Calculated properties

A sulfur-for-phosphorus substitution (SP) in Nb4InC2P in P-6m2 (1 in 4) was studied in DFT-HSE06, where its density of states within about 0.4 eV of the Fermi level equals 0.338 states/eV per atom.
Within DFT-r2SCAN, the (11-20) surface of Ni5Cu in P-6m2 (3.7 Å film) is found to have a net moment of 0.67 μB per atom.